DFT results

formula & symmetry & system & functional & remark & result \\
\hline
4H-SiC & P63mc & vanadium (V, which isn't a vacancy) on Si's site next to interstitial F, 4H polytype, charge -2, spin 1, on the hexagonal site of Si, about Cs symmetry, nucleus: Si with 1 F at 1.86 Å and 4 C at 1.88 to 1.95 Å, 3.08 Å from the atom with the most spin, mean of 2 alike & r²SCAN on HSE06 geometries & - & net spin on the atom (in its Voronoi cell) 0.012 electrons \\
baddeleyite-type hafnium oxide & - & complex formed by C substituting for O and Ca substituting for Hf, charge -1, spin 1/2, on the O site with 3 Hf at a mean 2.08 Å, about C1 symmetry, nucleus: Hf with 7 O at 2.04 to 2.23 Å, 3.11 Å from the atom with the most spin & HSE06 hybrid DFT & - & net spin on the atom (in its Voronoi cell) 0.010 electrons; net s spin on the atom (in its PAW sphere) 0.001 electrons; net p spin on the atom (in its PAW sphere) 0.001 electrons; net d spin on the atom (in its PAW sphere) 0.008 electrons \\
c-silicon & - & complex formed by a substitutional Bi dopant and a substitutional Te dopant, charge 0, spin 1/2, about C3v symmetry, nucleus: Si with 4 Si at 2.35 to 2.36 Å, 3.87 Å from the atom with the most spin, mean of 3 alike & PBEsol on HSE06 geometries & probably depends on the cell's size & net spin on the atom (in its Voronoi cell) 0.011 electrons \\
baddeleyite (zirconia) & - & complex formed by Ti substituting for Zr and Y substituting for Zr, charge 0, spin 1/2, about C1 symmetry, nucleus: Ti with 6 O at 1.85 to 2.14 Å, part of the defect, 2.85 Å from the atom with the most spin & r²SCAN on HSE06 geometries & a lower, rearranged state exists & net spin on the atom (in its Voronoi cell) -0.018 electrons \\
zinc-blende GaAs & F-43m & O on As's site next to Si on Ga's site, charge +1, spin 1/2, about C1 symmetry, nucleus: Ga with 4 As at 2.45 to 2.47 Å, 4.09 Å from the atom with the most spin & HSE06 hybrid DFT & this charge is never the stable one & net spin on the atom (in its Voronoi cell) 0.021 electrons; net s spin on the atom (in its PAW sphere) 0.007 electrons; net p spin on the atom (in its PAW sphere) 0.009 electrons; net d spin on the atom (in its PAW sphere) 0.002 electrons \\
α-quartz silica & - & complex formed by Al substituting for Si and Ga substituting for Si, charge -1, spin 1/2, about C1 symmetry, nucleus: Si with 4 O at 1.58 to 1.62 Å, 3.4 Å from the atom with the most spin & DD-PBE0 on HSE06 geometries & - & net spin on the atom (in its Voronoi cell) 0.000 electrons \\